First-principles data

non-crystalline InGaZnO<sub>4</sub>, O atom (bonded to 2 In and 2 Zn at 1.95 to 2.24 Å), defect-free, quenched sample 3 by r2SCAN with semicore states (remark: such values missed their lab check; a learned potential made the glass) => NQCC C_Q for ¹⁷O 2.04 MHz
amorphous mixed oxide of indium, gallium and zinc in the atomic proportions 2:1:1, nearest metal to an H on metal at interstitial H (charge -1) by HSE06 ΔSCF on r2SCAN geometries (remark: not checked against measurements; a learned potential made the glass; without the cell's charged background, about 0.2 eV higher per unit of positive charge; some sites include a lasting rearrangement of the glass; most sites probably have a lower form) => E<sub>b</sub>(Zn 2p, highest of 10 Zn sites) − E<sub>b</sub>(Zn 2p, defect-free film mean) 0.27 eV